First-principles data

Compound & Space group & Functional & Plasma frequency [eV] & Rms Fermi velocity [×10⁵ m/s] & Resistivity times mean free path [×10⁻¹⁶ Ω m²] & Lowest plasma frequency [eV] & Highest plasma frequency [eV] & Resistivity times mean free path along best axis [×10⁻¹⁶ Ω m²] \\
\hline
Mo4P3 & Pnma & r2SCAN & 2.58 & 2.70 & 23.7 & 1.13 & 4.14 & 10.7 \\
Y6Au2Al & Immm & r2SCAN & 1.64 & 1.71 & 33.7 & 1.61 & 1.68 & 32.7 \\
Ba6BiSe2Br3 & C2/m & r²SCAN+rVV10 & 2.95 & 5.90 & 34.3 & 2.85 & 3.03 & 33.2 \\
UHfSe4 & C2/m & r²SCAN+rVV10 & 1.38 & 2.41 & 71.1 & 0.17 & 1.96 & 40.1 \\
Ba8La & I4/mmm & r2SCAN & 1.86 & 3.14 & 47.3 & 1.83 & 1.92 & 43.8 \\
AsN2Se2 & C2/m & r²SCAN+rVV10 & 2.99 & 4.37 & 29.4 & 0.14 & 3.75 & 18.4 \\
Li4Pt2AlGe & P-4m2 & r2SCAN & 6.11 & 7.85 & 10.8 & 5.37 & 6.45 & 9.69 \\
Au2GeSb & Pmmn & r2SCAN & 6.85 & 10.1 & 11.2 & 6.83 & 6.87 & 11.0 \\